Simulation summary

Calculations on the reaction Rh(Me-amd)(CO)2* → Rh(CO)2* + Me-amd* on Rh(111) precovered with 11.4 Al per nm² (1.57 nm² cell, Me-amd: N,N'-dimethylacetamidinate) with harmonic transition-state theory on RPBE//rev-vdW-DF2 (remark: the layer has a lower arrangement that the search missed; the surface itself rearranges; the search may have missed a lower arrangement of the layer; no saddle, as the path falls straight to the products; may be too fast, as any rise to the separated fragments isn't counted) yield a log10 of the reaction probability per collision from the gas (300 °C) of 0.0. Calculations on the dissociation of adsorbed CH3CH2I into adsorbed CH2CH2I and H on Mo(110) at an EtCp precoverage of 2.3 nm⁻² (supercell area of 1.75 nm²) with harmonic transition-state theory on RPBE//rev-vdW-DF2 (remark: the path may rise further; any barrier to entering the layer is left out; only an estimate, as no saddle converged; may be too fast, as any rise to the separated fragments isn't counted; a reactant or product has no intact minimum; further bonds break past the saddle) yield a log10 of the reaction probability per collision from the gas (300 °C, if the layer doesn't block it) of -13.7. With harmonic transition-state theory on rev-vdW-DF2, we obtain for CH3CH2OH* → CH2CH2OH* + H* on Ru(0001) at an hfac precoverage of 1.3 nm⁻² (1.59 nm² cell, hfac: hexafluoroacetylacetonate) (remark: this method missed its lab check on clean surfaces' barriers; any barrier to entering the layer is left out) a log10 of the reaction probability per collision from the gas (300 °C, if the layer doesn't block it) of 0.0. Calculations on the reaction AlI3* → AlI2* + I* on Al/Ni-terminated NiAl(110) precovered with 8.5 CO per nm² (0.94 nm² cell) with harmonic transition-state theory on rev-vdW-DF2 (remark: this method missed its lab check on clean surfaces' barriers; any barrier to entering the layer is left out; may be too fast, as any rise to the separated fragments isn't counted) yield a log10 of the reaction probability per collision from the gas (300 °C, if the layer doesn't block it) of -7.4. With harmonic transition-state theory on optB88-vdW//rev-vdW-DF2, we obtain for the elementary step chd* → cyclo[CH2CHCHCHCHCH]* + H* on Ir(111) with coadsorbed CO at 5.8 per nm² (1.03 nm² cell, chd: 1,3-cyclohexadiene) (remark: the same calculation in rev-vdW-DF2 missed its lab check on clean surfaces' barriers; the layer rearranges into a higher form than its reference, and a lower one may exist; any barrier to entering the layer is left out; may be too fast, as any rise to the separated fragments isn't counted) a log10 of the reaction probability per collision from the gas (300 °C, if the layer doesn't block it) of 0.0. With harmonic transition-state theory on r2SCAN+rVV10//rev-vdW-DF2, we obtain for the reaction MoH2Cp2* → MoH2(cyclo[CCHCHCHCH])(Cp)* + H* on Si-terminated tetragonal MoSi2(112) precovered with 6.1 Cl per nm² (supercell area of 1.65 nm²) (remark: the same calculation in rev-vdW-DF2 missed its lab check on clean surfaces' barriers; the surface itself rearranges; the layer rearranges into a higher form than its reference, and a lower one may exist; the search may have missed a lower arrangement of the layer; may include a further rebuilding of the surface; may be too fast, as any rise to the separated fragments isn't counted) a log10 of the reaction probability per collision from the gas (300 °C, if the layer doesn't block it) of -11.8. Calculations on HBr* → Br* + H* on Si-terminated tetragonal WSi2(112) with 6.4 Br/nm² precoverage (supercell area of 1.24 nm²) with harmonic transition-state theory on rev-vdW-DF2 (remark: this method missed its lab check on clean surfaces' barriers; the layer has a lower arrangement that the search missed; the surface itself rearranges) yield a log10 of the reaction probability per collision from the gas (300 °C, if the layer doesn't block it) of -3.7. Calculations on the reaction AlCl* → Al* + Cl* on Al/Rh-terminated RhAl(110) precovered with 4.9 AlCl per nm² (1.01 nm² cell) with harmonic transition-state theory on RPBE//rev-vdW-DF2 (remark: the barrier may be too high, as the path starts above the reactants' lowest state; any barrier to entering the layer is left out) yield a log10 of the reaction probability per collision from the gas (300 °C, if the layer doesn't block it) of -1.5. With harmonic transition-state theory on optB88-vdW//rev-vdW-DF2, we obtain for the reaction Sc(N(CH3)2)3* → Sc(CH3NCH2)(N(CH3)2)2* + H* on Al/Sc-terminated Al3Sc(111) precovered with 3.4 N(CH3)2 per nm² (2.03 nm² cell) (remark: the same calculation in rev-vdW-DF2 missed its lab check on clean surfaces' barriers; the surface itself rearranges; the layer rearranges into a higher form than its reference, and a lower one may exist; may be too fast, as any rise to the separated fragments isn't counted) a log10 of the reaction probability per collision from the gas (300 °C, if the layer doesn't block it) of -1.4. With harmonic transition-state theory on r2SCAN+rVV10//rev-vdW-DF2, we obtain for AlH(CH3)2(ads) → AlH(CH3)(ads) + CH3(ads) on the Al-terminated (100) surface of RuAl at a CO precoverage of 11.2 nm⁻² (supercell area of 1.07 nm²) (remark: the same calculation in rev-vdW-DF2 missed its lab check on clean surfaces' barriers; the layer rearranges into a higher form than its reference, and a lower one may exist; the barrier may be too low, as DFT didn't follow the whole path) a log10 of the reaction probability per collision from the gas (300 °C, if the layer doesn't block it) of -17.5.